Q: What does r²SCAN give for La6ScAg5 in Cmmm?
A: The La–Ag nearest-neighbor distance is 3.13 Å and the La–Sc nearest-neighbor distance is 3.39 Å.

Task: estimate the r2SCAN+rVV10 result for Bi3Te4 in C2/m.
Answer: color coordinate L* 82, a* (CIELAB colour) -3, b* coordinate in CIELAB colour space 2 and C* value in CIELAB color space 3